unsupported (001) nanosheet comprising 5 cationic layers of antipolar Pbca-Hf$_{0.5}$Zr$_{0.5}$O$_{2}$, indexing cell: 10.0 × 5.2 × 5.1 Å, cation order: alternating Hf/Zr planes, adsorbates: none
functional: one-shot HSE06 on r²SCAN+rVV10 orbitals and geometries
remark: not checked against measurements; it may have no barrier to the lower form; only metastable
E$_{surf}$ (mean of both faces): 1.75 J m-2
excess energy over the monoclinic bulk crystal (space group P21/c): 628.9 meV per cation

SiH$_{2}$Cl$_{2}$* → SiHCl$_{2}$* + H* on Si-terminated IrSi(011) (b < a < c) with 19.1 Ir nm⁻² preadsorbed, lateral cell area: 1.57 nm²
functional: rev-vdW-DF2
remark: this method missed its lab check on clean surfaces' barriers; the saddle is mainly another motion than the bond's breaking
apparent activation barrier, referenced to the gas-phase reactant: -0.64 eV